α-GeSe [Pnma], Ce incorporated on the Ge sublattice by r2SCAN+rVV10 → distance from the Ce atom to its nearest neighbour, Se (charge +1) 2.96 Å, displacement of the Ce atom from the lattice site (charge +1) 0.64 Å